Calculated properties

Task: estimate the HSE result for the (010) surface of BaPdIn (space group C2/m) (4.7 Å film).
Answer: density of states within about 0.2 eV of the Fermi energy 0.432 states/eV per atom

Task: estimate the GGA-PBEsol result for Sr4Ca3Au2(010) (space group C2/m, monoclinic) (6.2 Å slab).
Answer: density of states within about 0.2 eV of the Fermi energy 0.967 states/eV per atom

Q: What does vdW-DF3-opt1 give for ordered Mg0.8Zn0.2Y(101) (space group P4/mmm, tetragonal) (10.8 Å slab)?
A: The density of states within about 0.2 eV of the Fermi energy is 1.255 states/eV per atom.

Q: What does HSE give for Cr3C(010) (space group Pnma, orthorhombic) (13.2 Å slab)?
A: The density of states within about 0.2 eV of the Fermi energy is 0.556 states/eV per atom.

Q: What does GGA-PBEsol give for a (100)-oriented surface of dititanium carbide (Ti2C) (space group Pnma, orthorhombic) (9.9 Å slab)?
A: The density of states within about 0.2 eV of the Fermi energy is 0.913 states/eV per atom.

Task: estimate the DFT-LDA result for Ru2AuAl3(110) (space group P4/mmm, tetragonal) (10.9 Å slab).
Answer: density of states within about 0.2 eV of the Fermi energy 0.348 states/eV per atom

Task: estimate the HSE result for HfMoSi(10-10) (space group P-62m, hexagonal) (18.2 Å slab).
Answer: density of states within about 0.2 eV of the Fermi energy 0.615 states/eV per atom

Q: What does DFT-LDA give for Ni3ZnAl2(110) (space group P4/mmm, tetragonal) (6.1 Å slab)?
A: The density of states within about 0.2 eV of the Fermi energy is 0.425 states/eV per atom.

Q: What does GGA-PBEsol give for La6RhCo2(11-20) (space group P-31m, trigonal) (10.4 Å slab)?
A: The density of states within about 0.2 eV of the Fermi energy is 0.922 states/eV per atom.

Q: What does HSE12s give for Mg4CuZn(100) (space group I422, tetragonal) (6.5 Å slab) (remark: doubtful)?
A: The density of states within about 0.2 eV of the Fermi energy is 0.357 states/eV per atom.

Task: estimate the HSE result for AgCu2Zn3(110) (space group P4/mmm, tetragonal) (8.0 Å slab) (remark: doubtful).
Answer: density of states within about 0.2 eV of the Fermi energy 0.332 states/eV per atom

Task: estimate the HSE result for the (10-10) surface of layered LiMoO2 (space group R-3m) (4.8 Å film).
Answer: density of states within about 0.2 eV of the Fermi energy 0.168 states/eV per atom

Task: estimate the r²SCAN result for Mo2As3(001) (space group P21/m, monoclinic) (8.6 Å slab).
Answer: density of states within about 0.2 eV of the Fermi energy 0.691 states/eV per atom

Task: estimate the HISS result for the (001) surface of Mg6Pd5Sn (space group Immm) (13.3 Å film) (remark: doubtful).
Answer: density of states within about 0.2 eV of the Fermi energy 0.294 states/eV per atom

Task: estimate the HSE03 result for the (001) surface of Au6Ag2Zn3 (space group C2/m) (10.3 Å film).
Answer: density of states within about 0.2 eV of the Fermi energy 0.246 states/eV per atom

Task: estimate the GGA-PBEsol result for Hf4ZrC2N3(110) (space group I4mm, tetragonal) (6.8 Å slab).
Answer: density of states within about 0.2 eV of the Fermi energy 0.230 states/eV per atom